Computed values

Formula, Symmetry, Case, Functional, Remark, Result
CoPd2Se6, #12, -, r2SCAN+rVV10, -, geometric thickness of one layer (without vdW radii) 2.81 Å; bulk interlayer spacing 5.41 Å; min. interlayer contact length 3.11 Å
Pd5InSe, #123, "(100) facet, Pd3Se termination above Pd2In and, on the other side, Pd2In termination above Pd3Se", r2SCAN, -, surface energy averaged over both terminations 1.15 J m⁻²; half the trace of the mean surface stress tensor (tensile positive) 1.0 N/m
CuGa3As2Se2, #115, "Mg_Ga center, 2f (0.5, 0.5, 0.25), growth limit minimizing the defect's ΔH_f", r2SCAN with HSE06 band edges, -, E_form at the VBM (q = 0) 1.14 eV; E_form at the VBM (q = -1) 1.19 eV
zincblende GaP, -, "diffusion of interstitial tantalum, charge state 0, unpaired electrons: 1", RPA+ on HSE06's orbitals, "The search reached its limit of time before it had tried every likely hop, so a lower path is likelier than usual; If the spin changes on the way, to 3 unpaired electrons, the barrier in r2SCAN could be as low as 1.66 eV; If the spin changes on the way, to 3 unpaired electrons, the barrier in HSE06 could be as low as 1.70 eV; In earlier runs, with structures that HSE06 relaxed itself, its barrier was 1.95 eV, so r2SCAN's may not suit this or the later methods", 3D migration barrier 2.24 eV
Sr2MgSb2, #36, "Va_Mg center, in the growth regime where the defect forms most readily", r2SCAN+rVV10 with HSE06 band edges, -, formation energy with the Fermi level at midgap 1.13 eV
CsErZnSe3, Cmcm, "Se vacancy, site 8f at 0 0.38 0.56", r2SCAN+rVV10 with HSE06 band edges, further charges may be stable, "0–0 transition energy for electron capture starting from charge state +1 1.86 eV; relaxation energy for electron capture in charge state +1 0.79 eV; ⟨ħω⟩ (e⁻ capture, initial q = +1) 17 meV; lower limit of the Huang-Rhys parameter for electron capture at q = +1 47.6; classical energy barrier to non-radiative electron capture by the defect in charge state +1 0.36 eV; luminescence peak if a centre of charge +1 captures an electron radiatively 1.07 eV"
BN, F-43m, Be on B's site next to Be on B's site, HSE06, a level of Be_B–Be_B(0) may be missing, "E_b (> 0 is attractive) for p-type limit, E_F = E_v 0.81 eV; E_b (> 0 is attractive) for neutral defects 0.81 eV"
NiGaGe, #216, "(110) facet, NiGaGe termination above NiGaGe", r2SCAN, -, outward shift δz of outer Ni atoms with respect to mid-slab -0.03 Å; outward shift δz of outer Ga atoms with respect to mid-slab 0.02 Å; outward shift δz of outer Ge atoms with respect to mid-slab 0.01 Å